{"formula": "CaIn₂SnO₆", "sg": "R3, no. 146", "case": "neutral interstitial calcium, supercell of 30 atoms", "xc": "evGW@r2SCAN", "calculated gap between filled and empty levels [eV]": 1.777}
{"formula": "SnGe₁₁", "sg": "C2, no. 5", "case": "antimony atom occupying a germanium lattice site (site 4 of 6), on 1 of 22 sublattice sites", "xc": "DFT (PBEsol)", "calculated gap between filled and empty levels [eV]": 0.000}
{"formula": "ScTl₂SbTe₄", "sg": "P2/m, no. 10", "case": "lead atom occupying a thallium lattice site (site 1 of 2), on 1 of 8 sublattice sites", "xc": "DFT (r2SCAN)", "calculated gap between filled and empty levels [eV]": 0.000}
{"formula": "In₂GaSe₂S", "sg": "P3m1, no. 156", "case": "neutral indium-on-gallium antisite defect (site 1 of 2), supercell of 36 atoms", "xc": "rVV10", "calculated gap between filled and empty levels [eV]": 0.108}
{"formula": "KNaOsCl6", "sg": "P312", "case": "Pb substituting for Na, 1 in 6", "xc": "DFT (PBEsol)", "calculated gap between filled and empty levels [eV]": 0.000}
{"formula": "AgAuGa₂Se₄", "sg": "I4̄, no. 82", "case": "cadmium atom occupying a gallium lattice site (site 1 of 2), on 1 of 10 sublattice sites", "xc": "DFT (PBEsol)", "calculated gap between filled and empty levels [eV]": 0.000}
{"formula": "HfTiSe₄", "sg": "Imma, no. 74", "case": "neutral interstitial selenium, supercell of 24 atoms", "xc": "r2SCANh", "remark": "doubtful: the moment doesn't fit the electron count, so bands are partly filled on this k-mesh", "calculated gap between filled and empty levels [eV]": 0.000, "net spin moment of the cell [μB]": 1, "largest spin moment on one atom [μB]": 0.575}
{"formula": "KAuSe₂", "sg": "P4/mbm, no. 127", "case": "magnesium atom occupying a gold lattice site, Mg doping level: 25%", "xc": "TASK", "calculated gap between filled and empty levels [eV]": 0.000}